compound; case; functional; remark; result
loss of one H atom from adsorbed RuH(PF₂)₂ to the Ru(0001) surface, leaving Ru(PF₂)₂* and H*; -; RPBE//rev-vdW-DF2; "no saddle, as the path falls straight to the products; the top lies below the separated reactants or products"; energy of the proposed path's top above the adsorbed reactant -0.02 eV
dissociation of Mo(NH)(PF₃)* into Mo(NH)* and PF₃* on Mo/N-terminated β-Mo₂N(001); -; r2SCAN+rVV10//rev-vdW-DF2; "the same calculation in rev-vdW-DF2 missed its lab check; an earlier saddle may be higher; no saddle was found on the path; further bonds break past the saddle"; energy of the proposed path's top above the adsorbed reactant 0.76 eV
bond-breaking step that turns adsorbed Si₂H₆ into adsorbed SiH₃SiH₂ plus hydrogen adatom on Ni/Si-terminated NiSi(111); -; rev-vdW-DF2; "this method missed its lab check; no saddle was found on the path; the top lies below the separated reactants or products"; "energy of the proposed path's top above the adsorbed reactant -0.01 eV; energy of the proposed path's top relative to the gas-phase reactant -0.46 eV"
the reaction AlClI3* → AlI3* + Cl* on Al-terminated θ-CuAl2(001); -; r2SCAN+rVV10//rev-vdW-DF2; "the same calculation in rev-vdW-DF2 missed its lab check; an adsorbate has partly split; no saddle was found on the path"; energy of the proposed path's top above the adsorbed reactant 0.20 eV
loss of the cyclo-CCHCHCHCH ligand from Rh(cyclo-CCHCHCHCH)(C₂H₄)₂* to the Rh(211) surface, leaving Rh(C₂H₄)₂*; -; rev-vdW-DF2; "this method missed its lab check; no saddle, and the path may rise further"; energy of the proposed path's top above the adsorbed reactant 0.81 eV
reaction SiH2N(C(CH3)(NCH3))(CH3)* → SiHN(C(CH3)(NCH3))(CH3)* + H* on Sc/Si-terminated ScSi(010) (axes c < a < b); -; r2SCAN+rVV10//rev-vdW-DF2; "the same calculation in rev-vdW-DF2 missed its lab check; the program warned about an electronic state; no saddle, as the path falls straight to the products"; energy of the proposed path's top above the adsorbed reactant 0.50 eV
dissociation of adsorbed CH₃NC(CH₂)NCH₃ into adsorbed CH₃NCNCH₃ and CH₂ on the Si-terminated CoSi₂(111) surface; -; r2SCAN+rVV10//rev-vdW-DF2; "the same calculation in rev-vdW-DF2 missed its lab check; no saddle, as the path falls straight to the products"; energy of the proposed path's top above the adsorbed reactant 1.15 eV
the reaction SiI4* → SiI3* + I* on Si-terminated ZrSi2(021) (axes c < a < b); -; RPBE//rev-vdW-DF2; "the barrier may be far too high, as the path may not begin at the reactant's lowest pose; it probably has a faster way to split; no saddle, as the path falls straight to the products"; "energy of the proposed path's top above the adsorbed reactant 0.13 eV; energy of the proposed path's top relative to the gas-phase reactant 0.18 eV"
loss of one H atom from adsorbed SiH₄ to the Mo(110) surface, leaving SiH₃* and H*; -; optB88-vdW//rev-vdW-DF2; "the same calculation in rev-vdW-DF2 missed its lab check; it probably has a faster way to split; no saddle was found on the path"; "energy of the proposed path's top above the adsorbed reactant 0.00 eV; energy of the proposed path's top relative to the gas-phase reactant -2.26 eV"
reaction Co(CH3CH(CH2)NC(CH3)NCH(CH3)CH3)(iPr-amd)* → Co(iPr-amd)* + CH3CH(CH2)NC(CH3)NCH(CH3)CH3* on Co(0001); iPr-amd: N,N'-diisopropylacetamidinate; optB88-vdW//rev-vdW-DF2; "the same calculation in rev-vdW-DF2 missed its lab check; the barrier may be far too high, as the path may not begin at the reactant's lowest pose; no saddle was found on the path"; energy of the proposed path's top above the adsorbed reactant 1.19 eV
breakdown of CHCCHCHC already adsorbed on iridium (111) into CCHCHC* and CH*; -; optB88-vdW//rev-vdW-DF2; "the same calculation in rev-vdW-DF2 missed its lab check; no saddle, as the path falls straight to the products"; energy of the proposed path's top above the adsorbed reactant 0.99 eV
reaction MoH(Cp)* → MoH* + (Cp)* on Si-terminated tetragonal MoSi2(112); -; r2SCAN+rVV10//rev-vdW-DF2; "the same calculation in rev-vdW-DF2 missed its lab check; no saddle, and the path may rise further"; energy of the proposed path's top above the adsorbed reactant 1.79 eV